Ga4AsSb3 (Amm2), neutral As-on-Sb antisite (site 2 of 2), 32-atom cell, from the pure elements by PBE → energy of formation -0.27 eV
boron subphosphide (R3̄m), neutral interstitial oxygen atom (Oᵢ), P-rich case, periodic cell with 28 atoms by PBEsol (remark: doubtful: it includes the strain energy of another functional's geometry) → energy of formation -0.95 eV
SnSi4C5 (P3m1), neutral Sn vacancy, 40-atom cell, from the pure elements by PET-OMat-S (machine-learned potential) → energy of formation 3.79 eV
potassium tetrafluoroaluminate (P4/mbm), neutral fluorine interstitial (Fᵢ), pure-element reservoirs, 24-atom supercell by PBEsol → energy of formation 1.06 eV
AlB₅N₆ (Cm), neutral nitrogen monovacancy (V_N) (site 1 of 6), pure-element reservoirs, 36-atom supercell by LDA (remark: doubtful: it includes the strain energy of another functional's geometry) → energy of formation 7.91 eV
L11 CuPt, neutral copper monovacancy (V_Cu), Pt-rich case, periodic cell with 32 atoms by PBE → energy of formation 0.78 eV
AlInCu₂O₄ (R3̄m), neutral interstitial lithium atom (Liᵢ), pure-element reservoirs, 32-atom supercell by PBEsol → energy of formation -0.01 eV
NbCo2Al (P4/mmm), neutral Co-on-Nb antisite, 32-atom cell, from the pure elements by PBEsol → energy of formation 0.05 eV
AlPS₂Se₂ (P4̄), neutral phosphorus interstitial (Pᵢ), pure-element reservoirs, 24-atom supercell by PBE+D3(BJ) → energy of formation 1.22 eV
Al₂Zr₄CN (P3̄m1), neutral aluminum monovacancy (V_Al), pure-element reservoirs, 32-atom supercell by PBEsol → energy of formation 2.87 eV
GeSb₂Se₂Te₂ (R3m), neutral tellurium monovacancy (V_Te) (next to 3 Ge and 3 Sb), pure-element reservoirs, 28-atom supercell by rev-vdW-DF2 → energy of formation 1.52 eV
NiPtS₂ (R3m), neutral platinum monovacancy (V_Pt), pure-element reservoirs, 28-atom supercell by PET-OMat-S (machine-learned potential) (remark: doubtful: it includes the strain energy of another functional's geometry) → energy of formation 1.61 eV
Suzuki-type MnNa₆Cl₈, neutral sodium monovacancy (V_Na), pure-element reservoirs, 30-atom supercell by PET-OMat-S (machine-learned potential) → energy of formation 3.28 eV
Cd₄SSeTe₂ (P3m1), neutral selenium monovacancy (V_Se), pure-element reservoirs, 32-atom supercell by PET-OMat-S (machine-learned potential) → energy of formation 2.59 eV
Ba2CaWO6 (I4/m), neutral Ba-on-Ca antisite, 40-atom cell, from the pure elements by PBEsol → energy of formation 2.55 eV
delafossite CoPdO₂ (R3̄m), neutral oxygen monovacancy (V_O), pure-element reservoirs, 28-atom supercell by PBEsol (remark: doubtful) → energy of formation 3.24 eV